- Ba3OS2 (space group P-3m1), neutral O interstitial, 24-atom cell, from the pure elements: AM05 defect formation energy -1.1 eV
- Al₁₂W (space group No. 204), Pb at the Al position (PbAl), 1-in-24 replacement: r2SCAN meta-GGA lattice constant a 7.617 Å, mean distance from the doped site to its 11 nearest neighbours 2.952 Å, change in volume per atom 3.118 %
- Ga₄Y (1 0 0) (space group No. 74), film thickness 8.8 Å: HSE06 hybrid DFT work function 4.0 eV
- BaCuAs (space group P213), (001) surface, 13.2 Å film: mTASK ionization potential 2.2 eV
- GaCu₂Y₃Mg₃ (10-10) (space group No. 189), film thickness 19.3 Å: HSE06 hybrid DFT density of states within about 0.2 eV of the Fermi level 0.517 states/eV per atom
- AlLaGe₂ (0 0 1) (space group No. 63), film thickness 4.7 Å: PET-OMAD-S (machine-learned potential) surface energy 0.5 J/m²
- In4Bi (space group C2/m), (010) surface, 9.4 Å film: PBEsol+D3(BJ) theoretical band gap 0.0 eV
- Zr3N2 (space group R-3c): r2SCAN meta-GGA density of states within about 0.4 eV of the Fermi level 0.473 states/eV per atom
- YbNi2 (space group Fd-3m), neutral Yb vacancy, 24-atom cell: GGA-PBEsol largest spin moment on one atom 0.171 μB
- InPd₁₄Sb (space group No. 123), neutral antisite In on the Pd sublattice (InPd) (site 4 of 5), supercell of 32 atoms: r2SCAN meta-GGA mean outward shift of the defect site's first shell of neighbours 0.014 Å, largest shift of a host atom 0.018 Å
- Si5C3 (space group I-42m): r2SCAN meta-GGA lattice constant a 4.648 Å, lattice constant c 9.210 Å
- MgCdO2 (space group Pmmn), (001) surface, 12.8 Å film: r2SCAN+rVV10 surface energy 1.6 J/m²